ordered Sc₀.₇₅In₀.₁₂₅Al₀.₁₂₅N in Cm, monoclinic, neutral Sc-site vacancy (site 4 of 6), relative to the pure elements, supercell of 32 atoms by DFT (PBEsol) => formation energy 9.30 eV
Ta6Nb, (100) film, about 10 Å thick ({210} on the underlying cubic axes) by mBEEF => density of states within about 0.2 eV of the Fermi level 1.244 states/eV per atom
Y3NiAlS7 in P63, Cl substituting for S (site 3 of 3), 1 in 14 by PET-OMat-S (machine-learned potential) => substitution energy -0.82 eV
2H-WSe₂ in P6₃/mmc, hexagonal, Pt dopant on a W site, 12.5% Pt doping by r2SCAN+rVV10 => lattice constant a 3.360 Å, lattice constant c 13.17 Å, mean distance from the doped site to its 6 nearest neighbours 2.557 Å, change in volume per atom 2.077 %
AuAg in P-3m1, (10-10) surface, 9.9 Å film by hybrid DFT (HSE06) => calculated band gap 0.00 eV
YAlN2 in P4/mmm by DFT (PBEsol) => calculated band gap 0.52 eV
Au7Ag2In2 in C2/m, (110) surface, 18.6 Å film by DFT (PBEsol) => work function 4.60 eV
ordered BaIn₀.₅Ga₃.₅ in P4̄m2, tetragonal by HISS => density of states within about 0.4 eV of the Fermi level 0.223 states/eV per atom
RuIr₃ intermetallic in P6₃/mmc, hexagonal, (101̄0) facet, 9.4 Å thick film by DFT (r2SCAN) => density of states within about 0.2 eV of the Fermi level 1.301 states/eV per atom
Y2GeCl2 in R-3m, sheet, 1 layer by vdW-DF => electron affinity 3.99 eV
K₂HgSnTe₄ (potassium mercury tin telluride) in I4̄2m, tetragonal by DFT (r2SCAN) => elastic constant C44 8.50 GPa, Poisson's ratio (Hill average) 0.259, longitudinal speed of sound in a polycrystal 2.453 km/s, transverse speed of sound in a polycrystal 1.399 km/s, elastic Debye temperature 141.3 K
LaScIn in P4/nmm, Zn substituting for In, 1 in 8 by PET-OMat-S (machine-learned potential) => substitution energy 0.61 eV
ordered Mg₀.₆Zn₀.₄ (100) surface in Immm, orthorhombic, 8.8 Å thick film by MS0 (remark: doubtful) => density of states within about 0.2 eV of the Fermi level 0.446 states/eV per atom
Mg₃NiIn₃Ge₂ (magnesium nickel indium germanide) in P31m, trigonal, neutral Ge on the Mg site, relative to the pure elements, supercell of 27 atoms by hybrid DFT (HSE06) (remark: doubtful: it includes the strain energy of another functional's geometry) => formation energy 1.03 eV
KCuH2 in I-42d, neutral Cu vacancy, 32-atom cell, from the pure elements by DFT (PBEsol) => formation energy 1.23 eV
ordered PtS₀.₅Se₁.₅, neutral Pt on the Se site (site 1 of 2) in a sheet, supercell size: 24 atoms by MS2 => calculated widest gap near the Fermi level 1.525 eV, calculated gap between filled and empty levels 1.525 eV